[LAK on r2SCAN geometries] InGaZnO₄ in the amorphous state, O atom (bonded to 1 In, 1 Ga and 1 Zn; 2.98 Å from the defect) at an O vacancy holding one H (charge -1; as H on metal; the missing O was bonded to 1 In, 2 Ga and 1 Zn; nearest metals Ga at 2.0 Å, Zn at 2.0 Å, Ga at 2.2 Å, In at 2.4 Å and Zn at 3.3 Å) (remark: such values missed their lab check; a learned potential made the glass; it may ionize in a larger cell; metals trap two of the electrons, and in HSE06 such forms are almost never as stable as charge +1): oxygen-17 quadrupolar coupling C_Q = 4.15 MHz